Computed values

detailed balance with unit sticking on r2SCAN+rVV10//rev-vdW-DF2 predicts that Al(N(CH3)2)F2 adsorbed on the Al-terminated (110) surface of D0₂₃ ZrAl3 (remark: the same calculation in rev-vdW-DF2 missed its lab check on binding energies) has a log10 k_des (s⁻¹) at 200 °C of -12.1, a log10 k_des (s⁻¹) at 300 °C of -6.8 and a log10 k_des (s⁻¹) at 400 °C of -3.1.
detailed balance with unit sticking on RPBE//rev-vdW-DF2 gives HF on Al/Cu-terminated η2-CuAl(001) (axis setting b < c < a) (remark: the same calculation in rev-vdW-DF2 missed its lab check on binding energies) a log10 k_des (s⁻¹) at 200 °C of 13.4, a log10 k_des (s⁻¹) at 300 °C of 13.6 and a log10 k_des (s⁻¹) at 400 °C of 13.8.
detailed balance with unit sticking on r2SCAN+rVV10//rev-vdW-DF2 gives CH3N(CH3)CH2CHCH2 on Al-terminated Ni2Al3(10-11) (remark: the same calculation in rev-vdW-DF2 missed its lab check on binding energies) a log10 k_des (s⁻¹) at 200 °C of -9.6, a log10 k_des (s⁻¹) at 300 °C of -4.5 and a log10 k_des (s⁻¹) at 400 °C of -0.9.